formula & case & method & remark & result \\
\hline
RuO4 adsorbed on CO-precovered Ru(0001) with 5.9 CO per nm² & 1.02 nm² cell & RPBE//rev-vdW-DF2 & the same calculation in rev-vdW-DF2 missed its lab check on clean surfaces; a pose with a barely broken bond is lower; an adsorbed state may be short-lived; it may split as it lands & adsorption energy, with more negative values meaning stronger binding -1.17 eV \\
Mo(NMe2)4 adsorbed on α-cristobalite SiO2(101) with 4.9 single silanols per nm² & coverage 0.61 per nm², intact & RPBE-D3//r²SCAN+rVV10 & the same calculation in r2SCAN+rVV10 missed its lab check & Ead (negative values indicate attraction to the surface) -0.88 eV \\
Al(acac)(CH$_{3}$)$_{2}$/Mo(111) adsorption complex & acac: acetylacetonate & rev-vdW-DF2 & this method missed its lab check & adsorption energy, with more negative values meaning stronger binding -3.04 eV; formation energy ΔEf with respect to solid aluminum and gaseous CH4, H2O and H2 1.63 eV \\
aniline adsorbed on Si(111), with one H on each top Si atom & coverage 0.87 per nm², intact & ωB97M-V//r²SCAN+rVV10 & not checked against measurements & Ead (negative values indicate attraction to the surface) -0.48 eV \\
atomic Cl adsorbed on fluorinated α-Al2O3(1-102), with 8.2 terminal F and 8.2 bridging F per nm² & coverage 0.82 per nm² & rev-vdW-DF2//r²SCAN+rVV10 & not checked against measurements; the surface is metastable, as it has a lower form; a bond of the surface opens & Ead (negative values indicate attraction to the surface) -0.83 eV; adsorption energy referenced to half a gas-phase Cl2 molecule 0.58 eV \\
Pt(MeCp)Me3 adsorbed on chlorinated monoclinic HfO2(-111), with 2.3 terminal Cl and 6.9 bridging Cl per nm² & coverage 0.76 per nm², intact & HSE06-D3//r²SCAN+rVV10 & not checked against measurements & Ead (negative values indicate attraction to the surface) -0.79 eV \\